At the AM05 level, the (010) surface of MgZn3O4 (Amm2) (3.9 Å film) shows a surface energy of 3.04 J/m².